At the GGA-PBE level, BeZnS2 in P3m1 (+1.5% biaxial strain in the (0001) plane) shows a static permittivity of 8.6. At the GGA-PBE level, HfPbO$_2$S in P4/mmm (pressure: 6 GPa) shows a lowest optical phonon at the zone centre (negative if imaginary) of -167.3 cm⁻¹. According to PET-OMat-S (machine-learned potential), MoRu in P-6m2 has an energy relative to the P-3m1 structure of -58.89 meV/atom. At the GGA-PBE level, Co$_3$Ir$_3$MoTa in Pm shows a mean distance from the Ta site to its 12 nearest neighbours of 2.687 Å.